Computed values

- oxygen vacancy (V_O) in amorphous indium gallium oxide with In:Ga = 1:2, 180-atom sample no. 4: DD-PBE0 (remark: a learned potential made the glass; not checked against measurements; corrected for the glass's own relaxation) activation energy for long-range migration out of the deepest trap site, charge +2 1.42 eV
- gas-phase reaction Pt(CH3)3Cp → Pt(CH3)2 + cyclo[CH(CH3)CHCHCHCH]: rev-vdW-DF2//PBE0-D3(BJ) (remark: the same calculation in ωB97M-V missed its lab check on main-group barriers) enthalpy barrier at 298 K for one step 176.4 kJ/mol
- HfRuGe [P-62m, No. 189], r2SCAN structure: LAK + Boltzmann transport with a constant relaxation time (remark: the same calculation in r2SCAN missed its lab check on Hall coefficients for a constant mean free path; a component's sign depends on the scattering that is assumed; so anisotropic that a polycrystal's value can lie far from the mean) ordinary RH at 295 K (H ∥ a, low-field limit, negative if electron-like) 0.336 ×10⁻¹⁰ m³/C, ordinary Hall resistivity per unit field ρH/B at 295 K for weak B along c (negative for electron-like conduction) -13.8 ×10⁻¹⁰ m³/C, ordinary RH at 295 K (low-field limit, directional average, negative if electron-like) -4.37 ×10⁻¹⁰ m³/C
- isolated slab of 6 cation layers cut parallel to the (100) plane of β-Ga2O3 (space group C2/m), indexed on a 12.2 × 3.0 × 5.8 Å cell, 2×1 cell, with 1 × (O added as a peroxide) on each face per 35 Å² cell: r²SCAN+rVV10 (remark: not checked against measurements; the k-mesh can miss a band edge) electron affinity from the bulk CBM, averaged over both surfaces 5.01 eV